DFT (LDA) run on monoclinic Sr2CdI6 (C2/m) (remark: doubtful: it includes the strain energy of another functional's geometry) finished: ΔE_f = -1.63 eV per atom
DFT (LDA) run on tetragonal Al3P2As (I-4m2) finished: ΔE_f = -0.59 eV per atom
SOGGA run on tetragonal AgHg2InS4 (I-42m) finished: ΔE_f = -0.28 eV per atom
optB88-vdW run on Ta2WNb2C5 (P3m1) (remark: doubtful: it includes the strain energy of another functional's geometry) finished: ΔE_f = -0.26 eV per atom
r2SCAN+D3(BJ) run on tetragonal NaLiSc2Te4 (I-4) finished: ΔE_f = -1.18 eV per atom
DFT-PBEsol run on orthorhombic La4Ni4As2SbP (Imm2) finished: ΔE_f = -1.06 eV per atom
DFT-PBEsol run on cubic SnC7 (P-43m) finished: ΔE_f = 1.31 eV per atom
DFT (LDA) run on monoclinic CuAlSeS (Cm) finished: ΔE_f = -0.65 eV per atom